Simulation summary

1. Be3CuS4 in R3m: r²SCAN+rVV10 volume per atom 15.0 Å3/atom